First-principles data

La3C2I3 (C2221, #20); r²SCAN+rVV10; average volume of lanthanum atoms by Bader partitioning 23.2 Å^3; average volume of carbon atoms by Bader partitioning 16.1 Å^3; average volume of iodine atoms by Bader partitioning 45.0 Å^3